Simulation summary

[r²SCAN+rVV10] Y adatom on free-standing 1L 1H-MoSe2 with a MoSe6 nanopore (one Mo and all six Se bonded to it absent), most stable binding configuration: absolute out-of-plane displacement from the sheet mid-plane = 0.00 Å, net atomic charge of Y from Bader analysis = 1.80 e, site-projected moment of Y (Hirshfeld scheme) = 0.01 Bohr magnetons, total magnetisation = 1 Bohr magnetons, d_min(Y–Mo) = 3.29 Å
[r²SCAN+rVV10] one In atom on free-standing pristine monolayer h-BN, at 4% biaxial tension, at the transition state for passing through: absolute out-of-plane displacement from the sheet mid-plane = 0.66 Å, net atomic charge of In from Bader analysis = 1.12 e, site-projected moment of In (Hirshfeld scheme) = 0.12 Bohr magnetons, total magnetisation = 1 Bohr magnetons, d_min(In–N) = 2.09 Å, d_min(In–B) = 2.13 Å